formula & symmetry & method & remark & ΔE_f [eV atom⁻¹] & experiment \\
\hline
CdGa2O4 & Imma & r2SCAN+D4 & - & -1.79 & CdGa2O4 (Fd-3m): formation enthalpy = -324.1 kcal/mol (298 K) \\
HfS2Br2 & P-1 & rVV10 & - & -1.37 & - \\
LiGaF4 & Cmmm & r²SCAN & - & -3.02 & - \\
Ti3Ru2Ga & P4/mmm & r²SCAN & - & -0.69 & - \\
Al3PSb2 & P3m1 & HSE & doubtful: it includes the strain energy of another functional's geometry & -0.35 & - \\
Mg2Cd3ZnSe6 & C222 & GGA-PBEsol & - & -0.79 & - \\
germanium diphosphide (GeP2) & Pa-3 & PET-OMAD-S (machine-learned potential) & - & 0.02 & - \\
Sn2Ge4Si3C3 & Cm & r²SCAN & - & 0.59 & - \\